1. tetragonal scheelite bismuth orthovanadate, (001) surface, 8.7 Å thick: GGA-PBEsol calculated band gap 1.94 eV